DFT results

Formula & Space group & System & Functional & Result \\
\hline
Y2AsSe & R-3m & spin-orbit: if heavy & r2SCAN meta-GGA & r2SCAN resistivity of a square wire of width 8 nm at 300 K, including any spin-orbit correction 39.2 μΩ-cm \\
MgTi4B4N3 & P-3m1 & spin-orbit: if heavy & r2SCAN meta-GGA & r2SCAN resistivity of a square wire of width 8 nm at 300 K, including any spin-orbit correction 70.3 μΩ-cm \\
Zr2CdC & R-3m & spin-orbit: if heavy & r2SCAN meta-GGA & r2SCAN resistivity of a square wire of width 8 nm at 300 K, including any spin-orbit correction 43.7 μΩ-cm \\
MgTiB4 & P6/mmm & spin-orbit: if heavy & r2SCAN meta-GGA & r2SCAN resistivity of a square wire of width 8 nm at 300 K, including any spin-orbit correction 18.4 μΩ-cm \\
Ti4CN3 & R-3m & - & r2SCAN meta-GGA & r2SCAN resistivity of a square wire of width 8 nm at 300 K, including any spin-orbit correction 26.9 μΩ-cm; Drude momentum relaxation time of electrons at 300 K in r2SCAN, with any spin-orbit coupling correction included 6.7 fs; ρph(77 K) from Ziman's formula (r2SCAN, with any SOC correction) 1.18 μΩ-cm; r²SCAN intraband plasma frequency with spin-orbit coupling correction, if any 6.33 eV; r2SCAN phonon-limited temperature coefficient of resistivity α at 300 K with any correction for spin-orbit coupling 0.454 % per K; resistivity anisotropy ρ_max/ρ_min 1.21 \\
Be12BC5 & P4/mmm & - & r2SCAN meta-GGA & r2SCAN resistivity of a square wire of width 8 nm at 300 K, including any spin-orbit correction 33.2 μΩ-cm; Drude momentum relaxation time of electrons at 300 K in r2SCAN, with any spin-orbit coupling correction included 14.2 fs; ρph(77 K) from Ziman's formula (r2SCAN, with any SOC correction) 1.58 μΩ-cm; r²SCAN intraband plasma frequency with spin-orbit coupling correction, if any 3.14 eV; temperature coefficient of the phonon-limited resistivity at 300 K 0.519 % per K; resistivity anisotropy ρ_max/ρ_min (r2SCAN, with any spin-orbit correction) 20.25 \\
Ni5CoS4 & C2 & spin-orbit: if heavy & r2SCAN meta-GGA & r2SCAN resistivity of a square wire of width 8 nm at 300 K, including any spin-orbit correction 45.3 μΩ-cm \\
Y3Ge2C12 & P-3m1 & spin-orbit: if heavy & r2SCAN meta-GGA & r2SCAN resistivity of a square wire of width 8 nm at 300 K, including any spin-orbit correction 47.4 μΩ-cm \\
LiTi8C7O2 & P-3m1 & spin-orbit: if heavy & r2SCAN meta-GGA & r2SCAN resistivity of a square wire of width 8 nm at 300 K, including any spin-orbit correction 48.6 μΩ-cm \\
Rb3O & P63/mcm & spin-orbit: if heavy & r2SCAN meta-GGA & r2SCAN resistivity of a square wire of width 8 nm at 300 K, including any spin-orbit correction 63.4 μΩ-cm \\
Ni3CuP8 & C2/m & spin-orbit: if heavy & r2SCAN meta-GGA & r2SCAN resistivity of a square wire of width 8 nm at 300 K, including any spin-orbit correction 39.3 μΩ-cm \\
BaLaSe2 & R-3m & spin-orbit: if heavy & r2SCAN meta-GGA & r2SCAN resistivity of a square wire of width 8 nm at 300 K, including any spin-orbit correction 55.3 μΩ-cm \\
ErYSe2 & P4/mmm & spin-orbit: if heavy & r2SCAN meta-GGA & r2SCAN resistivity of a square wire of width 8 nm at 300 K, including any spin-orbit correction 47.9 μΩ-cm \\
YNiAl4Si2 & R-3m & spin-orbit: if heavy & r2SCAN meta-GGA & r2SCAN resistivity of a square wire of width 8 nm at 300 K, including any spin-orbit correction 34.2 μΩ-cm \\
Nb3Tc4Ga2 & I4/mmm & spin-orbit: if heavy & r2SCAN meta-GGA & r2SCAN resistivity of a square wire of width 8 nm at 300 K, including any spin-orbit correction 26.9 μΩ-cm \\
Y4NiRh2Pd & R-3m & spin-orbit: if heavy & r2SCAN meta-GGA & r2SCAN resistivity of a square wire of width 8 nm at 300 K, including any spin-orbit correction 23.4 μΩ-cm \\
Pd5CuCd3 & I4mm & spin-orbit: if heavy & r2SCAN meta-GGA & r2SCAN resistivity of a square wire of width 8 nm at 300 K, including any spin-orbit correction 22.0 μΩ-cm \\
Sc3ZrN4 & Pm-3m & spin-orbit: if heavy & r2SCAN meta-GGA & r2SCAN resistivity of a square wire of width 8 nm at 300 K, including any spin-orbit correction 25.3 μΩ-cm \\
Na2Ca2N & R-3m & - & r2SCAN meta-GGA & r2SCAN resistivity of a square wire of width 8 nm at 300 K, including any spin-orbit correction 14.9 μΩ-cm; Drude momentum relaxation time of electrons at 300 K in r2SCAN, with any spin-orbit coupling correction included 45.9 fs; ρph(77 K) from Ziman's formula (r2SCAN, with any SOC correction) 1.06 μΩ-cm; r²SCAN intraband plasma frequency with spin-orbit coupling correction, if any 4.05 eV; r2SCAN phonon-limited temperature coefficient of resistivity α at 300 K with any correction for spin-orbit coupling 0.368 % per K; resistivity anisotropy ρ_max/ρ_min 353.86 \\
hexagonal C40 TiSi2 & - & spin-orbit: if heavy & r2SCAN meta-GGA & r2SCAN resistivity of a square wire of width 8 nm at 300 K, including any spin-orbit correction 23.7 μΩ-cm \\
Zr2Al5Si & P-4m2 & spin-orbit: if heavy & r2SCAN meta-GGA & r2SCAN resistivity of a square wire of width 8 nm at 300 K, including any spin-orbit correction 46.9 μΩ-cm \\
L12 Ni3Ge & - & - & r2SCAN meta-GGA & r2SCAN resistivity of a square wire of width 8 nm at 300 K, including any spin-orbit correction 67.1 μΩ-cm; Drude momentum relaxation time of electrons at 300 K in r2SCAN, with any spin-orbit coupling correction included 35.6 fs; ρph(77 K) from Ziman's formula (r2SCAN, with any SOC correction) 5.54 μΩ-cm; r²SCAN intraband plasma frequency with spin-orbit coupling correction, if any 1.91 eV; r2SCAN phonon-limited temperature coefficient of resistivity α at 300 K with any correction for spin-orbit coupling 0.366 % per K; resistivity anisotropy ρ_max/ρ_min (r2SCAN, with any spin-orbit correction) 1.00 \\
CsKCl & R3m & spin-orbit: if heavy & r2SCAN meta-GGA & r2SCAN resistivity of a square wire of width 8 nm at 300 K, including any spin-orbit correction 37.5 μΩ-cm \\
SrZnAl3 & I4mm & spin-orbit: if heavy & r2SCAN meta-GGA & r2SCAN resistivity of a square wire of width 8 nm at 300 K, including any spin-orbit correction 30.8 μΩ-cm \\
YCu2Ge2 & I4/mmm & spin-orbit: if heavy & r2SCAN meta-GGA & r2SCAN resistivity of a square wire of width 8 nm at 300 K, including any spin-orbit correction 36.7 μΩ-cm \\
Ti3Mo4C7 & P3m1 & spin-orbit: if heavy & r2SCAN meta-GGA & r2SCAN resistivity of a square wire of width 8 nm at 300 K, including any spin-orbit correction 40.9 μΩ-cm \\
In2AsSe & P4/mmm & - & r2SCAN meta-GGA & r2SCAN resistivity of a square wire of width 8 nm at 300 K, including any spin-orbit correction 23.0 μΩ-cm; Drude momentum relaxation time of electrons at 300 K in r2SCAN, with any spin-orbit coupling correction included 9.4 fs; ρph(77 K) from Ziman's formula (r2SCAN, with any SOC correction) 2.61 μΩ-cm; r²SCAN intraband plasma frequency with spin-orbit coupling correction, if any 6.04 eV; r2SCAN phonon-limited temperature coefficient of resistivity α at 300 K with any correction for spin-orbit coupling 0.350 % per K; resistivity anisotropy ρ_max/ρ_min (r2SCAN, with any spin-orbit correction) 1.12 \\
Ti5Be2B8 & Amm2 & spin-orbit: if heavy & r2SCAN meta-GGA & r2SCAN resistivity of a square wire of width 8 nm at 300 K, including any spin-orbit correction 20.8 μΩ-cm \\
Mg2InN & P-3m1 & spin-orbit: if heavy & r2SCAN meta-GGA & r2SCAN resistivity of a square wire of width 8 nm at 300 K, including any spin-orbit correction 28.8 μΩ-cm \\
MoTcAlB2 & Cmcm & spin-orbit: if heavy & r2SCAN meta-GGA & r2SCAN resistivity of a square wire of width 8 nm at 300 K, including any spin-orbit correction 30.4 μΩ-cm \\
Cu2Zn2Ga & P-3m1 & spin-orbit: if heavy & r2SCAN meta-GGA & r2SCAN resistivity of a square wire of width 8 nm at 300 K, including any spin-orbit correction 14.0 μΩ-cm \\
LiPd2Be15 & P-6m2 & spin-orbit: if heavy & r2SCAN meta-GGA & r2SCAN resistivity of a square wire of width 8 nm at 300 K, including any spin-orbit correction 34.7 μΩ-cm \\